DFT results

ordered ReTe0.75Se1.25 in No. 1 by r²SCAN+rVV10 => net spin moment 0.00 μB per atom
Si: the Si(001) surface with 2 Cl and 2 Ge added, structure 9b01ab by r²SCAN => net change in energy since the start -1.76 eV